Calculated properties

PbHSeBr in P6₃mc | HSE06 | computed band gap: 3.28 eV
SrHOCl in P6₃mc, +2.25% (112̄0) biaxial strain | PBEsol+D3 | computed band gap: 4.76 eV
cubic perovskite KNbO₃ | HSE12 | computed band gap: 3.23 eV
NbWCu₂Al₄ in C222, P4̄m2 ordering | r²SCAN | computed band gap: 0.00 eV
N₃Cl in Cmc2₁, under an applied pressure of 1 GPa | LDA | computed band gap: 2.18 eV
Pt₇Co in Fm3̄m | PBEsol+SOC | computed band gap: 0.00 eV
Pb₄STe₃ in P4/mmm, +2% [001] uniaxial strain | r²SCAN | computed band gap: 0.44 eV
Cs₂CdSnTeSe₃ in Cm, at the lattice parameters of Cs₂ZnSnTeSe₃ | GGA-PBEsol | computed band gap: 1.48 eV
Y₆CoBiSb in P6̄, (101̄0) in-plane biaxial strain of +3%, no out-of-plane cell relaxation | r²SCAN | computed band gap: 0.00 eV
Ag₂ZnGeSSe₃ in Cm | HSE06 | computed band gap: 1.01 eV
orthorhombic GeS in Pnma, +5.4% [100]/[010] shear strain | PBEsol0 | computed band gap: 2.30 eV [measured: unstrained GeS (orthorhombic, Pnma): band gap = 1.65 eV (direct)]
W₂IrRh₃Al₂ in Fmm2 | SCAN | computed band gap: 0.00 eV